| crystal | symmetry | system | theory | remark | surface energy σ [J m⁻²] |
|---|---|---|---|---|---|
| Fe₄Rh₅Zn | P4/mmm, no. 123 | (110)-oriented surface, 8.4-Å-thick slab | PET-OMat-S (machine-learned potential) | - | 1.88 |
| Zr₃Zn₂O | P4₁32, no. 213 | (001)-oriented surface, 5.4-Å-thick slab | optPBE-vdW | doubtful: it includes the strain energy of another functional's geometry | 1.77 |
| Al2Te3 | Cc | (010) surface, 6.3 Å film | LAK | doubtful: it includes the strain energy of another functional's geometry | 0.36 |
| TaAu5 | P4/mmm | (110) surface, 8.2 Å film | HSE06 | doubtful: it includes the strain energy of another functional's geometry | 1.35 |
| BaCa2Sn | Cmcm | (001) surface, 13.5 Å film | r2SCAN | - | 0.62 |
| Nb₅Ir₄Pd | P4/mmm, no. 123 | (110)-oriented surface, 6.0-Å-thick slab | HSE06 | doubtful: it includes the strain energy of another functional's geometry | 2.74 |
| BaCu₂Si | P6₃/mmc, no. 194 | (101̄0)-oriented surface, 10.7-Å-thick slab | PBEsol | - | 1.18 |
| NbW₂ | Cmmm, no. 65 | (100)-oriented surface, 9.5-Å-thick slab | HISS | doubtful: it includes the strain energy of another functional's geometry | 4.15 |
| LaAg₃Sb₂ | P3̄m1, no. 164 | (101̄0)-oriented surface, 4.0-Å-thick slab | mBEEF | doubtful: it includes the strain energy of another functional's geometry | 0.79 |
| Ta3W | R-3m | (0001) surface, 4.7 Å film | r2SCAN | - | 3.17 |
| Ca₃Cu₄Ga₄ | I4̄3m, no. 217 | (001)-oriented surface, 11.1-Å-thick slab | r2SCAN+D4 | - | 1.43 |
| Ir₂NiCu₂Al₅ | Amm2, no. 38 | (010)-oriented surface, 4.2-Å-thick slab | MACE-MPA-0 (machine-learned potential) | - | 1.47 |